Calculated properties

| Compound | Space group | System | Theory | Remark | Result |
|---|---|---|---|---|---|
| aqueous cleavage of the Si-P bond in Si(OH)3-PH2 (cluster model of phosphorus-doped silicon) by HF2⁻ | - | 3 further explicit waters, etchant at 1 mol/L, associative path | DLPNO-CCSD(T)/CBS//B3LYP-D4 plus ωB97M-V/SMD solvation | this method missed its lab check; the change with temperature is unreliable | log10 of the per-bond transition state theory rate in s⁻¹ at 80 °C in 1 M etchant 4.3 |
| pristine W(110) after an uptake of 21.2 H atoms nm⁻² | - | recoil ejection of WH from the surface, kick along the outward normal to the group WH as a whole with ligands that it shared with its neighbours, which has 10 W-W, 3 W-H and 1 H-W bonds to the surface and whose W lies 1.21 Å below the highest atom, 0.85 nm² cell at 0 K | r²SCAN molecular dynamics | this method missed its lab check on differences between elements' cohesive energies; it passes close to another atom | recoil ejection threshold for W leaving as WH4 10.7 eV |
| a-InGaZnO4 (cooling rate 3 K/ps) | - | In atom (with a share of the trapped electrons; neighbours O at 2.18, 2.21 and 2.24 Å; nearest metal Ga at 2.66 Å; 1.88 Å from the defect) at an O vacancy holding one H (charge -1; as H on metal; the missing O was bonded to 1 In, 1 Ga and 1 Zn; nearest metals Ga at 1.6 Å, In at 1.9 Å, Zn at 1.9 Å, Ga at 3.2 Å and In at 3.5 Å) | LAK ΔSCF on r²SCAN geometries | not checked against measurements; a learned potential made the glass; metals trap two of the electrons, and in HSE06 such forms are almost never as stable as charge +1; includes a lasting rearrangement of the glass; without the cell's charged background, about 0.2 eV higher per unit of positive charge | In 3d core-level binding energy shift relative to the In average in the defect-free film -0.20 eV |
| cleavage of the Sn–O bond in the tin-oxo resist model cluster Sn(CH3)(OH)2-OSn(OH)2CH3 by aqueous HCl | - | 3 further explicit waters, etchant at 1 mol/L, its parts already together, a path on which the metal first binds the new group | PBE0-D3(BJ)/SMD//B3LYP-D4 | this method missed its lab check; the change with temperature is unreliable; the vibrations don't confirm a saddle; the metal has fewer neighbors than in many solids, so may react far more easily than its film; the metal may hold too few waters; ωB97M-V's barriers on metals are below measured ones; forms with a further bridge, which can be much lower, were left out | log10 of the reaction rate per bond in 1/s from the Eyring equation at 80 °C with the preassociated etchant complex at 1 M 10.0 |
| dimerized Ge(100)-(2×1) with one terminal Ge-H bond per dimer atom | - | etch step (*Ge)2(*GeH)Ge• + COF2(g) → (*Ge)2(*GeH)GeF + COF(g) (the dangling bond taking F from COF2), 1.28 nm² cell | r²SCAN+rVV10 | not checked against measurements | adsorption energy E_ads before reaction (negative = exothermic) -0.24 eV; relative energy of the separated products (separated reactants = 0) 0.45 eV; energy of the adsorbed products relative to the separated reactants 0.13 eV; desorption energy of the gas-phase product 0.32 eV |
| surface reaction Al(C2H5)F_ads → AlF_ads + C2H5_ads on Ni2Al3(10-11), Al termination | - | - | harmonic transition-state theory on rev-vdW-DF2 | this method missed its lab check on barriers; the barrier may be too low, as DFT didn't follow the whole path | 200 °C forward rate constant, log10(k/s⁻¹) 8.4; 300 °C forward rate constant, log10(k/s⁻¹) 9.1; 400 °C forward rate constant, log10(k/s⁻¹) 9.6; 300 °C reverse rate constant per site at unit coverages, log10(k/s⁻¹) 5.7 |
| baddeleyite (zirconia) | - | (La_Zr–N_O) defect complex, charge +3, spin 1/2, on the O site with 3 Zr at a mean 2.09 Å, about C1 symmetry, nucleus: Zr with 7 O at 2.02 to 2.30 Å and 1 N at 2.58 Å, 2.58 Å from the atom with the most spin | HSE06 | the isotropic part lacks core polarization | anisotropic component (A∥ − A_iso)/2 of the ⁹¹Zr hyperfine tensor -1.34 MHz |
| wurtzite AlN | P63mc | Be on Al's site next to Ge on Al's site, charge +1, spin 1/2, about C1 symmetry, nucleus: Al with 4 N at 1.86 to 1.90 Å, 1.89 Å from the atom with the most spin | r²SCAN on HSE06 geometries | the isotropic part lacks core polarization | isotropic hyperfine parameter a for ²⁷Al -27.2 MHz; ²⁷Al anisotropic hyperfine constant b (A∥ = a + 2b) 0.80 MHz |
| polar orthorhombic (Pca21) ZrO2 with Ba on 6.25% of the cation sites and compensating vacancies on 3.12% of the O sites | - | (111) film at -2% biaxial strain, one quasi-random Zr30Ba2O62 cell, lowest unconstrained path found for polarization reversal in 32 formula units | r2SCAN | not checked against measurements; the path passes a structure below both polar states | energy barrier for polarization reversal 22.3 meV per formula unit |
| hexagonal titanium (Ti) | P6_3/mmc | unsupported 0.46-nm-thick nanosheet with (0001) faces, made, 2 atomic layers | RPBE on rescaled r²SCAN geometries | this method missed its lab check on elements' work functions | workfunction ϕ 3.93 eV |
| amorphous In-Ga-Zn oxide (In:Ga:Zn = 4:2:3) | - | Zn atom (bonded to 4 O; 2.69 Å from the defect) at an O vacancy holding one H (charge -1; as H on metal; the missing O was bonded to 2 In and 2 Zn; nearest metals In at 1.7 Å, In at 2.1 Å, Zn at 2.3 Å, Zn at 2.3 Å and In at 3.2 Å) | LAK on r²SCAN geometries | such values missed their lab check; a learned potential made the glass; metals trap two of the electrons, and in HSE06 such forms are almost never as stable as charge +1 | ⁶⁷Zn C_Q 26.6 MHz |
| wurtzite GaN | P63mc | F on N's site next to Fe on Ga's site, charge +2, spin 5/2, about Cs symmetry, nucleus: N with 1 Fe at 1.91 Å and 3 Ga at 1.95 to 1.97 Å, 1.91 Å from the atom with the most spin, mean of 2 alike | r²SCAN on HSE06 geometries | - | e²Qq/h (¹⁴N) -0.72 MHz; net spin within the atom's Voronoi cell 0.221 electrons |
| non-crystalline In–Ga–Zn oxide with [In]:[Ga]:[Zn] = 2:1:3 | - | 19 non-hydroxyl O atoms (those within 4 Å of the defect) at an O vacancy holding two H (charge +2; as one H on metal and a hydroxyl; the missing O was bonded to 3 In and 1 Zn; nearest metals In at 2.1 Å, In at 2.1 Å, Zn at 2.5 Å, In at 2.6 Å and Zn at 3.2 Å) | r2SCAN | not checked against measurements; a learned potential made the glass; without the cell's charged background, about 0.2 eV higher per unit of positive charge | initial-state ⟨EB(defect) − EB(no defect)⟩ for the O 1s level of the same atoms 0.20 eV |
| Ge–Sn bond oxidation by peracetic acid in water (Ge(OH)3–SnH3 cluster model of GeSn) | - | 3 further explicit waters, etchant at 1 mol/L, multistep oxidation | ωB97M-V/SMD//B3LYP-D4 | this method missed its lab check; a structure keeps a stray imaginary mode | TS1 electronic energy relative to the free reactants (Ge-O bond forms) 20.8 kJ mol⁻¹ |
| V_O with 2 added H near the a-SiO2/a-InGaZnO4 interface | - | 2.2 Å into the amorphous InGaZnO4 from interface 2 | HSE06 | one site in one model; the defect moves or rebonds away from this site; an unsure charge correction; a lower structure may be missing; the passivant doesn't stay bonded at the defect; a nearby site is lower; a lower state of another sort isn't counted; includes a wider rearrangement of the stack; not checked against measurements | H binding energy, positive when bound, referenced to 2 separate H_i 6.0 Å into a-InGaZnO4, EF at the VBM of a-InGaZnO4 -0.38 eV; H binding energy, positive when bound, referenced to 2 separate H_i 6.0 Å into a-InGaZnO4, EF at mid-gap of a-InGaZnO4 -0.38 eV; dissociation energy into 2 separate interstitial H atoms 6.0 Å into amorphous InGaZnO4 (positive if bound), Fermi level at the conduction band minimum of amorphous InGaZnO4 -0.38 eV |
| diamond cubic Si | Fd-3m | As on Si's site next to interstitial Cl, net spin 1 μB at charge +1 and 0 μB at charge 0, in a metastable form at charge 0 | HISS | one charge is never the lowest (negative U); other motions may carry the capture; one vibration describes it poorly; such barriers missed their lab check, and real ones can be far lower | non-radiative hole-capture barrier by Marcus theory, starting from charge state 0 0.55 eV |